When vacancy-compensated In-doped HfO2 in the antipolar Pbca structure, 6.25% In on cation sites, 1.56% V_O on O sites (Hf30In2O63 SQS supercell, one configuration, matched to the polar phase's (001) plane at 0% biaxial strain, own lowest-energy orientation) is calculated with r2SCAN+rVV10, the effective coordination number of In is 6.4, the mean bond length of In is 2.185 Å, the effective coordination number of Hf is 6.7, the mean bond length of Hf is 2.131 Å, the effective coordination number of O is 3.4 and the mean bond length of O is 2.133 Å.